Computed values

## WMoO₆ (space group Pmm2, orthorhombic)
PBEsol results
longest center-to-vertex distance in the W coordination polyhedron: 1.899 Å

## WMo₂ReSe₈ (space group Pmm2, orthorhombic), (010) in-plane biaxial strain of +1%
PBE+D3(BJ) results
longest center-to-vertex distance in the W coordination polyhedron: 2.535 Å
out-of-plane strain normal to (010): -0.525 %

## W₃MoS₈ (space group Imm2, orthorhombic), uniaxial [100] strain of -3%
PBE+D3(BJ) results
longest center-to-vertex distance in the W coordination polyhedron: 2.415 Å
average transverse strain: 0.487 %

## WMo₃S₆Se₂ (space group Cm, monoclinic), (100) in-plane biaxial strain of +1.5%
r2SCAN+D3(BJ) results
longest center-to-vertex distance in the W coordination polyhedron: 2.536 Å
out-of-plane strain normal to (100): -0.575 %

## WMo₃S₈ (space group Pmm2, orthorhombic), (010) in-plane biaxial strain of -2.4%
PBE+D3(BJ) results
longest center-to-vertex distance in the W coordination polyhedron: 2.390 Å
out-of-plane strain normal to (010): 0.836 %

## W₃Ti₄MoSi₈ (space group Pm, monoclinic), (010) in-plane biaxial strain of -0.8%
r2SCAN results
longest center-to-vertex distance in the W coordination polyhedron: 2.612 Å
out-of-plane strain normal to (010): 0.822 %

## WMoGeSi₃ (space group Amm2, orthorhombic)
PBE results
longest center-to-vertex distance in the W coordination polyhedron: 2.725 Å

## WV₃O₈ (space group Pmmm, orthorhombic)
PBE results
longest center-to-vertex distance in the W coordination polyhedron: 1.995 Å

## raspite (PbWO₄), uniaxial [100] strain of +1%
PBE results
longest center-to-vertex distance in the W coordination polyhedron: 2.271 Å
average transverse strain: -0.280 %

## NbW₂MoSe₈ (space group Pmm2, orthorhombic), (010) in-plane biaxial strain of +1.5%
r2SCAN+D3(BJ) results
longest center-to-vertex distance in the W coordination polyhedron: 2.552 Å
out-of-plane strain normal to (010): -0.616 %

## WMoN₂ (space group Pmc2₁, orthorhombic), (010) in-plane biaxial strain of -2.4%
PBEsol results
longest center-to-vertex distance in the W coordination polyhedron: 2.166 Å
out-of-plane strain normal to (010): 2.346 %

## HfWSiPd (space group Pmmm, orthorhombic), at a pressure of 10 GPa
PBE results
longest center-to-vertex distance in the W coordination polyhedron: 2.998 Å
relative volume variation: -4.762 %